orthorhombic SSc$_3$Se$_2$ (Immm, orthorhombic), (0 0 1) facet, film 5.7 angstroms in thickness by GGA-PBEsol → specific surface energy 0.83 J/m²
tetragonal Al$_4$Fe$_2$Sc (I4/mmm, tetragonal), neutral scandium vacancy, cell size N$_{atoms}$ = 28 by r²SCAN → average DOS within approximately ±0.4 eV of the Fermi level 0.494 states/eV per atom, spin polarisation of the electronic states near the Fermi level -21.49 %, total magnetic moment per cell 15.18 μ_B, maximum spin magnetic moment on a single atom 2.269 μ_B
cubic Ca$_6$Mg$_2$O (Fm-3m, cubic) by r²SCAN+rVV10 → average DOS within approximately ±0.4 eV of the Fermi level 0.743 states/eV per atom
A15 PtV$_3$ (Pm-3n, cubic), copper-for-platinum substitution, 1 out of 8 by r²SCAN → average DOS within approximately ±0.4 eV of the Fermi level 1.146 states/eV per atom
cubic IrNbNi$_4$ (F-43m, cubic), neutral iridium vacancy, cell size N$_{atoms}$ = 24 by r²SCAN → mean outward relaxation of the nearest neighbours around the defect 0.000 Å, maximum host-atom displacement 0.035 Å
tetragonal Cu$_2$GeTe$_4$Zn (I-4, tetragonal), chromium-for-germanium substitution, 1 out of 4 by PET-OMat-S (machine-learned potential) → ΔE$_{sub}$ 0.58 eV
tetragonal Co$_2$ScTi (P4/mmm, tetragonal), (1 1 0) facet, film 4.2 angstroms in thickness by PBEsol+DMFT → long-time d-shell moment in the paramagnet (maximum over sites) 0.202 μ_B, maximum equal-time d-shell moment 1.638 μ_B, mass enhancement m*/m 1.310
monoclinic MgTe$_4$Y$_2$ (C2/m, monoclinic), (0 1 0) facet, film 4.3 angstroms in thickness by SCAN+rVV10 → electron affinity 3.68 eV
CaAgAsO4 (I-4), Sr substituting for Ca, 1 in 4 by MACE-MPA-0 (machine-learned potential) → ΔE$_{sub}$ 0.21 eV
hexagonal AsCaPt (P-6m2, hexagonal), (11-20) facet, film 8.4 angstroms in thickness by GGA-PBEsol → specific surface energy 1.15 J/m²
tetragonal Al$_4$CoCu$_3$ (P4/mmm, tetragonal), (1 1 0) facet, film 8.2 angstroms in thickness by GGA-PBEsol → vacuum work function 4.67 eV
orthorhombic AuV$_5$ (Cmmm, orthorhombic) by mBEEF → calculated E$_g$ 0.00 eV
cubic LaRu$_4$Y (F-43m, cubic) by HSE12s → average DOS within approximately ±0.4 eV of the Fermi level 0.601 states/eV per atom
Y2Mo2O7 (Fd-3m), W substituting for Mo, 1 in 8 by GGA-PBEsol → average DOS within approximately ±0.4 eV of the Fermi level 0.309 states/eV per atom, spin polarisation of the electronic states near the Fermi level 78.10 %, total magnetic moment per cell 15.99 μ_B, maximum spin magnetic moment on a single atom 1.367 μ_B
orthorhombic CdS$_2$Se$_2$Zn$_3$ (Amm2, orthorhombic) by DD-r²SCANH → calculated width of the largest electronic gap close to E$_F$ 2.663 eV, calculated highest occupied to lowest unoccupied eigenvalue gap 2.663 eV
monoclinic Pb$_5$SnTe$_6$ (C2/m, monoclinic), (0 1 0) facet, film 20.4 angstroms in thickness by r²SCAN → calculated E$_g$ 0.64 eV